{"compound": "h-boron nitride", "system": "under uniaxial strain of -3% in the [11-20] direction, other dimensions fixed", "method": "GW (G0W0@PBEsol)", "theoretical band gap [eV]": 5.25, "measured": "unstrained BN (hexagonal, P63/mmc): band gap 6.4 eV (approximate)"}
{"compound": "ordered MoS0.5Se1.5", "space_group": "P-3m1", "system": "ordered P-3m1 structure with 20% unlike-atom pairs", "method": "DFT-LDA", "remark": "doubtful: it includes the strain energy of another functional's geometry", "energy relative to the P3m1 order [meV/atom]": 1.158}